Calculated properties

With r2SCAN meta-GGA, we obtain for an O atom (bonded to 2 In and 1 Zn; 2.93 Å from the defect) at interstitial H (charge +1; as a hydroxyl; nearest metals Zn at 2.4 Å, In at 2.6 Å, In at 2.7 Å, Ga at 2.9 Å and In at 3.4 Å) in a-InGaZnO4 at a low density of 5.53 g/cm³ (remark: not checked against measurements; a learned potential made the glass; includes a lasting rearrangement of the glass; without the cell's charged background, about 0.2 eV higher per unit of positive charge; with the core hole its sign may differ) an initial-state ΔBE(O 1s) vs. the O mean in the defect-free film of -0.34 eV and an initial-state chemical shift of the O 1s XPS binding energy from the same atom's defect-free value of -0.12 eV.